DFT results

HfTiS2Se2 (P2/m, No. 10) was studied in vdW-DF2, where its E_form equals -1.43 eV per atom.
Within B3PW91, ordered MgTe0.2Se0.8 (Immm, No. 71) (+2% (100) biaxial strain, out-of-plane dimension fixed) is found to have a calculated band gap of 1.92 eV.
Within HSE06, Cd3Zn2Te4Se (Cm, No. 8) (at 3 GPa) is found to have an effective mass of electrons of 0.11 m_0.
KTlRuF6 (potassium thallium ruthenium fluoride) (F-43m, No. 216) was studied in LDA (remark: doubtful: it includes the strain energy of another functional's geometry), where its E_form equals -2.32 eV per atom.
Within LDA, zincblende BeTe is found to have an effective mass of electrons of 0.34 m_0.
LaFeCN (P4/nmm, No. 129) (at 20 GPa) was studied in PET-OMat-S (machine-learned potential), where its volume per atom equals 11.1 Å³/atom.
MnFeCoNi (R3m) (+1.5% biaxial strain in the (0001) plane) was studied in optPBE-vdW, where its net magnetic moment μ equals 0.86 μ_B/atom. Experimentally, unstrained MnFeCoNi (fcc, Fm-3m) has a saturation moment per atom of 0.19 μB (as-cast, not at 0 K).
La2FePdGe4 (lanthanum iron palladium germanide) (Amm2, No. 38) (non-spin-polarized) was studied in vdW-DF-C09, where its density of states within about 0.4 eV of the Fermi energy equals 0.788 states/eV per atom.